Calculated properties

| compound | symmetry | functional | bulk modulus [GPa] | experiment |
|---|---|---|---|---|
| antifluorite Mg2Ge | Fm-3m | PBEsol | 53 | bulk modulus 54.6 GPa (Voigt average from measured stiffnesses) |